When La2MnTiO6 in No. 14 is calculated with Boltzmann equation in r2SCAN+U (remark: without scattering by spins), the lattice thermal conductivity anisotropy κ_max/κ_min at 300 K (r2SCAN+U, BTE) is 1.37, the minimum over directions of the lattice thermal conductivity κ_l at 300 K from Boltzmann transport using r2SCAN with a Hubbard U correction is 2.82 W/mK, the average lattice thermal conductivity at 300 K from the Boltzmann transport equation with r2SCAN+U is 3.43 W/mK and the average lattice thermal conductivity at 300 K for a grain size of 20 nm (r2SCAN+U) is 1.65 W/mK. When KGdCuO3 in No. 12 is calculated with Boltzmann equation in r2SCAN+U (remark: without scattering by spins), the lattice thermal conductivity anisotropy κ_max/κ_min at 300 K (r2SCAN+U, BTE) is 4.00, the minimum over directions of the lattice thermal conductivity κ_l at 300 K from Boltzmann transport using r2SCAN with a Hubbard U correction is 2.08 W/mK and the average lattice thermal conductivity at 300 K (r2SCAN+U) is 5.64 W/mK. We ran Boltzmann equation in r2SCAN+U on Na2Cu5Si4O14 in No. 2 (remark: without scattering by spins) and found that its lattice thermal conductivity anisotropy κ_max/κ_min at 300 K (r2SCAN+U, BTE) is 3.90, its smallest principal value of the r2SCAN+U lattice thermal conductivity tensor at 300 K is 1.87 W/mK and its average lattice thermal conductivity at 300 K from the Boltzmann transport equation with r2SCAN+U is 5.30 W/mK. We ran Boltzmann equation in r2SCAN+U on NiV3O8 in P1 (remark: without scattering by spins) and found that its lattice thermal conductivity anisotropy κ_max/κ_min at 300 K (r2SCAN+U, BTE) is 1.28, its minimum over directions of the lattice thermal conductivity κ_l at 300 K from Boltzmann transport using r2SCAN with a Hubbard U correction is 4.27 W/mK, its average lattice thermal conductivity at 300 K from the Boltzmann transport equation with r2SCAN+U is 4.81 W/mK and its average lattice thermal conductivity at 300 K for a grain size of 50 nm (r2SCAN+U) is 3.0 W/mK. When Mn3Fe4V6O24 in No. 2 is calculated with Boltzmann equation in r2SCAN+U (remark: without scattering by spins), the lattice thermal conductivity anisotropy κ_max/κ_min at 300 K (r2SCAN+U, BTE) is 1.35, the minimum over directions of the lattice thermal conductivity κ_l at 300 K from Boltzmann transport using r2SCAN with a Hubbard U correction is 1.47 W/mK and the average lattice thermal conductivity at 300 K (r2SCAN+U) is 1.73 W/mK. When ferberite (ferrous tungstate) in No. 13 is calculated with Boltzmann equation in r2SCAN+U (remark: without scattering by spins), the lattice thermal conductivity anisotropy κ_max/κ_min at 300 K (r2SCAN+U, BTE) is 2.11, the minimum over directions of the lattice thermal conductivity κ_l at 300 K from Boltzmann transport using r2SCAN with a Hubbard U correction is 3.55 W/mK, the average lattice thermal conductivity at 300 K from the Boltzmann transport equation with r2SCAN+U is 5.24 W/mK and the average lattice thermal conductivity at 300 K for a grain size of 50 nm (r2SCAN+U) is 3.7 W/mK. When Ca3Cu2O5 in No. 71 is calculated with Boltzmann equation in r2SCAN+U (remark: without scattering by spins), the lattice thermal conductivity anisotropy κ_max/κ_min at 300 K (r2SCAN+U, BTE) is 1.44, the minimum over directions of the lattice thermal conductivity κ_l at 300 K from Boltzmann transport using r2SCAN with a Hubbard U correction is 6.01 W/mK and the average lattice thermal conductivity at 300 K (r2SCAN+U) is 7.38 W/mK. We ran Boltzmann equation in r2SCAN+U on melilite-type K2CoV2O7 (remark: without scattering by spins) and found that its lattice thermal conductivity anisotropy κ_max/κ_min at 300 K (r2SCAN+U, BTE) is 1.98, its minimum over directions of the lattice thermal conductivity κ_l at 300 K from Boltzmann transport using r2SCAN with a Hubbard U correction is 0.60 W/mK and its average lattice thermal conductivity at 300 K (r2SCAN+U) is 1.00 W/mK. We ran Boltzmann equation in r2SCAN+U on VO in Pmmn (remark: without scattering by spins) and found that its lattice thermal conductivity anisotropy κ_max/κ_min at 300 K (r2SCAN+U, BTE) is 1.32, its minimum over directions of the lattice thermal conductivity κ_l at 300 K from Boltzmann transport using r2SCAN with a Hubbard U correction is 55.73 W/mK, its average lattice thermal conductivity at 300 K from the Boltzmann transport equation with r2SCAN+U is 63.88 W/mK and its average lattice thermal conductivity at 300 K for a grain size of 20 nm (r2SCAN+U) is 16.1 W/mK. When ZnNi9O10 in No. 2 is calculated with Boltzmann equation in r2SCAN+U (remark: without scattering by spins), the lattice thermal conductivity anisotropy κ_max/κ_min at 300 K (r2SCAN+U, BTE) is 1.13, the minimum over directions of the lattice thermal conductivity κ_l at 300 K from Boltzmann transport using r2SCAN with a Hubbard U correction is 19.70 W/mK and the average lattice thermal conductivity at 300 K (r2SCAN+U) is 21.0 W/mK. When murdochite-type Ni6MnO8 is calculated with Boltzmann equation in r2SCAN+U (remark: without scattering by spins), the lattice thermal conductivity anisotropy κ_max/κ_min at 300 K (r2SCAN+U, BTE) is 1.00, the minimum over directions of the lattice thermal conductivity κ_l at 300 K from Boltzmann transport using r2SCAN with a Hubbard U correction is 16.74 W/mK and the average lattice thermal conductivity at 300 K from the Boltzmann transport equation with r2SCAN+U is 16.74 W/mK. We ran Boltzmann equation in r2SCAN+U on LuWO4 in No. 13 (remark: without scattering by spins) and found that its lattice thermal conductivity anisotropy κ_max/κ_min at 300 K (r2SCAN+U, BTE) is 1.80, its minimum over directions of the lattice thermal conductivity κ_l at 300 K from Boltzmann transport using r2SCAN with a Hubbard U correction is 4.53 W/mK and its average lattice thermal conductivity at 300 K (r2SCAN+U) is 6.61 W/mK.